Calculated properties

At the HSE06 on r2SCAN geometries level, the metal with the most spin at an O vacancy (charge +1) in non-crystalline InGaZnO4 (remark: not checked against measurements; a learned potential made the glass; this method's Ga and In couplings were 30 to 70% too small in two measured radicals; the isotropic part lacks core polarization; such forms are almost never the stable ones; some sites may ionize in a larger cell; some sites ionize in HSE06) shows an isotropic ⁶⁹Ga hyperfine coupling (mean over 25 sites where that is Ga) of 1767 MHz, an isotropic ⁶⁹Ga hyperfine coupling (lowest of 25 sites where that is Ga) of 809 MHz, an isotropic ⁶⁹Ga hyperfine coupling (highest of 25 sites where that is Ga) of 4657 MHz and a scatter (1σ) of the isotropic ⁶⁹Ga hyperfine coupling (over 25 sites where that is Ga) of 772 MHz.

According to LAK on r2SCAN geometries, a Ga atom (neighbours O at 1.83, 1.89 and 1.90 Å; H at 1.57 Å; nearest metal Ga at 3.00 Å; 1.57 Å from the defect) at an O vacancy holding one H (charge 0; as H on metal; the missing O was bonded to 3 Ga; nearest metals Ga at 1.7 Å, Ga at 2.2 Å, Ga at 2.4 Å, Ga at 3.1 Å and Zn at 3.5 Å) in Ga-Zn-O in the amorphous phase (Ga:Zn at. ratio 5:1) (remark: not checked against measurements; a learned potential made the glass; the isotropic part lacks core polarization; this form is never the stable one in HSE06) has a ⁶⁹Ga isotropic hyperfine coupling constant of -150 MHz, a ⁶⁹Ga principal HFCC (smallest in magnitude) of -131 MHz, a ⁶⁹Ga hyperfine coupling A_yy (intermediate-magnitude principal value) of -157 MHz and a ⁶⁹Ga hyperfine principal value (largest in magnitude) of -163 MHz.

At the DFT (r2SCAN) level, a Ga atom (neighbours O at 1.85, 1.93, 1.93, 1.98 and 2.10 Å; nearest metal Ga at 2.83 Å; 5.07 Å from the defect) at an O vacancy holding one H (charge 0; as H on metal; the missing O was bonded to 2 Ga and 1 Zn; nearest metals Ga at 1.8 Å, Ga at 2.1 Å, Zn at 2.4 Å, Ga at 3.6 Å and Ga at 3.6 Å) in Ga-Zn-O in the amorphous phase (Ga:Zn at. ratio 2:1) (remark: not checked against measurements; a learned potential made the glass; it may ionize in a larger cell; this method's Ga and In couplings were 30 to 70% too small in two measured radicals; the isotropic part lacks core polarization; this form is never the stable one in HSE06) shows a ⁶⁹Ga isotropic hyperfine coupling constant of 140 MHz, a ⁶⁹Ga principal HFCC (smallest in magnitude) of 138 MHz, a ⁶⁹Ga hyperfine coupling A_yy (intermediate-magnitude principal value) of 138 MHz and a ⁶⁹Ga hyperfine principal value (largest in magnitude) of 144 MHz.

According to LAK on r2SCAN geometries, a Ga atom (neighbours O at 1.89, 1.94, 1.99 and 2.04 Å; nearest metal Ga at 2.94 Å; 2.64 Å from the defect) with the most spin in its sphere at an O vacancy holding one H (charge 0; as H on metal; the missing O was bonded to 3 Ga; nearest metals Ga at 1.8 Å, Ga at 2.0 Å, Ga at 2.6 Å, Ga at 2.7 Å and Ga at 3.0 Å) in non-crystalline Ga2O3 (remark: not checked against measurements; a learned potential made the glass; it may ionize in a larger cell; the isotropic part lacks core polarization; this form is never the stable one in HSE06) has a ⁶⁹Ga isotropic hyperfine coupling constant of 2844 MHz, a ⁶⁹Ga principal HFCC (smallest in magnitude) of 2792 MHz, a ⁶⁹Ga hyperfine coupling A_yy (intermediate-magnitude principal value) of 2796 MHz and a ⁶⁹Ga hyperfine principal value (largest in magnitude) of 2943 MHz.

According to DFT (r2SCAN), a Ga atom (neighbours O at 1.85, 1.90 and 1.90 Å; nearest metal Zn at 2.89 Å; 1.77 Å from the defect) with the most spin in its sphere at an O vacancy (charge +1; the missing O was bonded to 2 Ga and 2 Zn; nearest metals Ga at 1.8 Å, Ga at 1.8 Å, Zn at 2.3 Å, Zn at 2.4 Å and Zn at 3.5 Å) in Ga-Zn-O in the amorphous phase (Ga:Zn at. ratio 1:1) (remark: not checked against measurements; a learned potential made the glass; this method's Ga and In couplings were 30 to 70% too small in two measured radicals; the isotropic part lacks core polarization; this form is never the stable one in HSE06) has a ⁶⁹Ga isotropic hyperfine coupling constant of 1932 MHz, a ⁶⁹Ga principal HFCC (smallest in magnitude) of 1871 MHz, a ⁶⁹Ga hyperfine coupling A_yy (intermediate-magnitude principal value) of 1875 MHz and a ⁶⁹Ga hyperfine principal value (largest in magnitude) of 2051 MHz.

At the HSE06 on r2SCAN geometries level, a Ga atom (neighbours O at 1.82, 1.83 and 1.91 Å; nearest metal Ga at 3.07 Å; 1.82 Å from the defect) with the most spin in its sphere at an O vacancy (charge +1; the missing O was bonded to 1 Ga and 2 Zn; nearest metals Ga at 1.8 Å, Zn at 2.0 Å, Zn at 2.3 Å, Ga at 3.2 Å and Ga at 3.5 Å) in a-In–Ga–Zn–O with cation ratio In:Ga:Zn = 1:4:1 (remark: not checked against measurements; a learned potential made the glass; this method's Ga and In couplings were 30 to 70% too small in two measured radicals; the isotropic part lacks core polarization; this form is never the stable one in HSE06) shows a ⁶⁹Ga isotropic hyperfine coupling constant of 1936 MHz, a ⁶⁹Ga principal HFCC (smallest in magnitude) of 1870 MHz, a ⁶⁹Ga hyperfine coupling A_yy (intermediate-magnitude principal value) of 1871 MHz and a ⁶⁹Ga hyperfine principal value (largest in magnitude) of 2067 MHz.

According to HSE06 on r2SCAN geometries, a Ga atom (neighbours O at 1.85, 1.86 and 1.87 Å; nearest metal Zn at 2.74 Å; 2.48 Å from the defect) with the most spin in its sphere at an O vacancy holding one H (charge 0; as H on metal; the missing O was bonded to 3 Ga; nearest metals Ga at 1.9 Å, Ga at 1.9 Å, Ga at 2.5 Å, Ga at 3.3 Å and Ga at 3.3 Å) in a-In–Ga–Zn–O with cation ratio In:Ga:Zn = 1:3:2 (remark: not checked against measurements; a learned potential made the glass; this method's Ga and In couplings were 30 to 70% too small in two measured radicals; the isotropic part lacks core polarization; this form is never the stable one in HSE06) has a ⁶⁹Ga isotropic hyperfine coupling constant of 1789 MHz, a ⁶⁹Ga principal HFCC (smallest in magnitude) of 1717 MHz, a ⁶⁹Ga hyperfine coupling A_yy (intermediate-magnitude principal value) of 1722 MHz and a ⁶⁹Ga hyperfine principal value (largest in magnitude) of 1927 MHz.

At the LAK on r2SCAN geometries level, a Ga atom (neighbours O at 1.84, 1.86, 1.94 and 1.96 Å; nearest metal In at 2.99 Å; 2.01 Å from the defect) at an O vacancy (charge +1; the missing O was bonded to 1 In and 2 Ga; nearest metals Ga at 1.8 Å, Ga at 2.0 Å, In at 2.3 Å, Ga at 3.4 Å and Zn at 3.6 Å) in amorphous In-Ga-Zn oxide (In:Ga:Zn = 2:3:1) (remark: not checked against measurements; a learned potential made the glass; the isotropic part lacks core polarization; this form is never the stable one in HSE06) shows a ⁶⁹Ga isotropic hyperfine coupling constant of 172 MHz, a ⁶⁹Ga principal HFCC (smallest in magnitude) of 155 MHz, a ⁶⁹Ga hyperfine coupling A_yy (intermediate-magnitude principal value) of 159 MHz and a ⁶⁹Ga hyperfine principal value (largest in magnitude) of 202 MHz.

According to HSE06 on r2SCAN geometries, a Ga atom (neighbours O at 1.85, 1.88 and 1.90 Å; nearest metal Ga at 3.18 Å; 2.13 Å from the defect) with the most spin in its sphere at interstitial H (charge 0; as a hydroxyl; nearest metals Ga at 2.1 Å, Ga at 2.4 Å, In at 2.7 Å, Ga at 2.7 Å and Ga at 3.3 Å) in amorphous In-Ga oxide (In:Ga = 1:5) (remark: not checked against measurements; a learned potential made the glass; this method's Ga and In couplings were 30 to 70% too small in two measured radicals; the isotropic part lacks core polarization; this form is never the stable one in HSE06) has a ⁶⁹Ga isotropic hyperfine coupling constant of 2991 MHz, a ⁶⁹Ga principal HFCC (smallest in magnitude) of 2909 MHz, a ⁶⁹Ga hyperfine coupling A_yy (intermediate-magnitude principal value) of 2910 MHz and a ⁶⁹Ga hyperfine principal value (largest in magnitude) of 3153 MHz.

At the LAK on r2SCAN geometries level, a Ga atom (neighbours O at 1.86, 1.89, 2.00, 2.03, 2.08 and 2.24 Å; nearest metal Ga at 2.77 Å; 4.28 Å from the defect) at interstitial H (charge 0; as H on metal; nearest metals Ga at 2.0 Å, Ga at 2.7 Å, Ga at 2.8 Å, Ga at 3.0 Å and Ga at 3.1 Å) in amorphous In-Ga oxide (In:Ga = 1:2) (remark: a learned potential made the glass; the isotropic part lacks core polarization; this form is never the stable one in HSE06) shows a ⁶⁹Ga isotropic hyperfine coupling constant of 17.9 MHz, a ⁶⁹Ga principal HFCC (smallest in magnitude) of 16.9 MHz, a ⁶⁹Ga hyperfine coupling A_yy (intermediate-magnitude principal value) of 16.9 MHz and a ⁶⁹Ga hyperfine principal value (largest in magnitude) of 20.0 MHz.